## CsSnSb (P63mc), (11-20) surface, 9.0 Å film
WC results
theoretical smallest direct gap: 0.623 eV

## Ga$_4$NAsPSb (C2, monoclinic)
PBEsol results
volume: 20 Å³ per atom

## CsBr2 (I4/mmm), (110) surface, 10.3 Å film
WC results
ionization potential: 5.4 eV

## intermetallic Ti$_6$Sn$_2$Pt (P$\bar{6}$2m, hexagonal)
HISS results
theoretical band gap: 0.0 eV

## Rb$_2$CaCl$_2$I$_2$(100) surface (I4/mmm, tetragonal), film thickness 10.6 Å
HSE06 results
ionization potential: 6.3 eV

## Pb$_3$Sn$_2$S$_2$Te$_3$ (Cm, monoclinic)
TASK results
remark: doubtful
mean electron effective mass: 0.16 electron masses

## Cd$_2$Hg$_2$STe$_3$(010) surface (Cm, monoclinic), film thickness 4.5 Å
HSE06 results
remark: doubtful: it includes the strain energy of another functional's geometry
surface energy: 0.1 J/m²

## intermetallic HfZrNb$_4$Al$_8$ (P4/mmm, tetragonal)
r2SCAN results
density: 5.835 g/cm³
mean distance to the nearest neighbour: 2.682 Å
lattice constant a: 6.710 Å
lattice constant c: 5.417 Å
mean distance from Zr to its 4 nearest neighbours: 2.897 Å
mean distance from Hf to its 4 nearest neighbours: 2.891 Å

## Sr2CaBN3 (P4/mmm), (110) surface, 5.2 Å film
HSE06 results
surface energy: 0.5 J/m²

## zirconium titanium selenide (ZrTi$_2$Se$_6$) (C2/m, monoclinic)
r²SCAN+D3(BJ)-ATM results
density of states within about 0.2 eV of the Fermi level: 0.121 states/eV per atom

## Hg$_2$SSe (I$\bar{4}$2d, tetragonal), neutral point defect $\mathrm{V_{Hg}}$, 32-atom supercell, referenced to the pure elements
vdW-DF2 results
remark: doubtful: it includes the strain energy of another functional's geometry
formation energy: 0.3 eV

## intermetallic CoAgAl$_2$(100) surface (I$\bar{4}$m2, tetragonal), film thickness 9.1 Å
HSE06 results
theoretical band gap: 0.0 eV

## Ba$_2$CaPbTi$_4$O$_{12}$ (Fmm2, orthorhombic)
HSE06 results
theoretical band gap: 3.7 eV

## intermetallic Ni$_3$Fe(110) surface (P4/mmm, tetragonal), film thickness 7.0 Å
r2SCAN results
work function: 4.7 eV

## intermetallic CoPt$_2$Ni (Pmm2, orthorhombic), neutral point defect $\mathrm{Pt_{Ni}}$, 32 atoms/cell
r²SCAN+rVV10 results
density of states within about 0.4 eV of the Fermi level: 0.911 states/eV per atom
spin polarisation near the Fermi level: -59.41 %
net spin moment of the cell: 28.58 μB
largest spin moment on one atom: 2.187 μB

## scheelite-type barium tungstate, point defect $\mathrm{Sc_{Ba}}$, sublattice concentration 1/8
r²SCAN+rVV10 results
net spin moment of the cell: 1 μB
largest spin moment on one atom: 0.301 μB